Computed values

Q: What does GLLB-SC give for SnGeSTe (R3m, rhombohedral)?
A: The m_h* (harmonic average over directions) is 0.088 m_0.

Task: estimate the r2SCAN+D3(BJ) result for SnGeSe2S2 (P2/m) (remark: doubtful).
Answer: m_h* (harmonic average over directions) 0.858 m_0

Q: What does r2SCAN meta-GGA give for lanthanum orthoantimonate (Pbcn, orthorhombic)?
A: The m_h* (harmonic average over directions) is 1.373 m_0.

Q: What does r2SCAN meta-GGA give for GaAlAsSb (R3m, rhombohedral)?
A: The m_h* (harmonic average over directions) is 0.131 m_0.

Task: estimate the DFT (PBEsol) result for Zn2Cd2SSeTe2 (Pmm2).
Answer: m_h* (harmonic average over directions) 0.159 m_0

Q: What does DFT (PBEsol) give for a two-dimensional crystal of PtSTe?
A: The m_h* (harmonic average over directions) is 0.987 m_0.

Q: What does rev-vdW-DF2 give for Ga4TeSeS2 (Cm, monoclinic)?
A: The m_h* (harmonic average over directions) is 0.360 m_0.

Task: estimate the PW91 result for GaVC2 (P63mc, hexagonal).
Answer: m_h* (harmonic average over directions) 0.776 m_0